Q: What does r2SCAN+rVV10 give for the reaction HfCp(NMe2)3 → Hf(C5H5)(NMe2)2* + NMe2* (HfCp(NMe2)3 = (cyclopentadienyl)tris(dimethylamido)hafnium) at a full inhibitor layer of 1,3-dimethylimidazol-2-ylidene (bound by IMe → C5H7N2* + ½ H2; 3.8 per nm²), less one molecule per cell, on bare Ru(0001) surface (1.57 nm² cell)?
A: The QTAIM charge of the reacting Ru atom at the transition state is 0.13 e, the QTAIM charge of the reacting Hf atom at the transition state is 2.20 e and the QTAIM charge of the reacting N atom at the transition state is -1.10 e.